DFT results

Compound; Space group; System; Functional; Calculated smallest direct gap [eV]
SnZnSe2; P6_3mc, #186; isolated sheet, N = 2 layers; HISS; 1.554